Calculated properties

According to DFT (PBEsol), RuOsAl<sub>2</sub> [P4/mmm] has a density of states N(E) averaged over approximately E<sub>F</sub> ± 0.4 eV of 0.706 states/eV per atom, a polycrystalline shear modulus in the Voigt-Reuss-Hill approximation of 120.9 GPa, a Young's modulus (Voigt–Reuss–Hill average) of 310.2 GPa, a maximum zone-centre vibrational frequency of the computational cell of 373.6 cm-1, a ΔH<sub>mix</sub> relative to OsAl (Pm-3m) and RuAl (Pm-3m) of 2.280 meV atom⁻¹ and a VRH Poisson's ratio of 0.283.
At the DFT (PBE) level, ZrSc<sub>3</sub>N<sub>4</sub> [Pm-3m] (remark: doubtful) shows a density of states N(E) averaged over approximately E<sub>F</sub> ± 0.4 eV of 0.148 states/eV per atom.